DFT results

Formula  Space group  Theory  Bulk elastic modulus [GPa]  measured
Na3Ba3AsSb2  P-62m  rVV10  29  -
MgCdZn2O4  I-4m2, no. 119  LDA  188  -
Cd2Hg2SSe3  Pm, no. 6  PET-MAD-S 1.6 (machine-learned potential)  49  -
Hg2Zn3S3Se2  R3m, no. 160  PBEsol  63  -
AlSc2In  P4/mmm, no. 123  PET-OMat-S (machine-learned potential)  67  -
CaLaIr  I4mm, no. 107  PBEsol  40  -
SrTaNO2  P4mm  SevenNet-l3i5 (machine-learned potential)  134  -
ZrTiSi  Ima2, no. 46  PET-MAD-S 1.6 (machine-learned potential)  115  -
InGa3P2Sb2  P3m1  PET-OMat-S (machine-learned potential)  52  -
BaMg2S3  Immm, no. 71  PBEsol  59  -
Sc3AsS2  Immm, no. 71  PBEsol  103  -
Mg2GeSiP4  I-4, no. 82  PBEsol  72  -
La6In2NO  Fm-3m, no. 225  r2SCAN  69  -
Rh3Al5  P-6m2, no. 187  PET-OMat-S (machine-learned potential)  124  -
SrCaAg2Ni2Si4  C222, no. 21  PBEsol  101  -
CrGa2O4  P-3m1, no. 164  rVV10  86  -
Rh  R-3m, no. 166  PET-OMAD-S (machine-learned potential)  287  Rh (Fm-3m): bulk modulus 270.4 GPa (measurement temperature between 1 and 300 K)
MgGa2S3Te  P1, no. 1  PBEsol  38  -
AgTaWMo  Cmm2, no. 35  PET-OMat-S (machine-learned potential)  189  -
SrPbZn2O2S2  P3m1, no. 156  rVV10  68  -
Mg3ZnZr4Rh4  I4mm, no. 107  MACE-MPA-0 (machine-learned potential)  92  -
TiV2  Cmmm, no. 65  HSE06  166  -
NaLi5Br2I4  Cmmm, no. 65  PBEsol  22  -
NbNiAl2  Pmmn, no. 59  PBEsol  155  -
Ru2Ni  I4/mmm, no. 139  MACE-MPA-0 (machine-learned potential)  251  -
NiZn2Si  I4/mmm, no. 139  PBEsol  139  -
Pd3PtNi4Ge2Si2  I4mm, no. 107  MACE-MPA-0 (machine-learned potential)  162  -
W2IrRu  P4/mmm, no. 123  PBEsol  347  -
Ca3MgAg5La3  Imm2, no. 44  r2SCAN  46  -
RhCoAl2  Fm-3m, no. 225  PET-OMAD-S (machine-learned potential)  187  -
PtAg3Zn4  P4/mmm, no. 123  SevenNet-l3i5 (machine-learned potential)  103  -
BaVSbO6  P312, no. 149  PET-OMAD-S (machine-learned potential)  90  -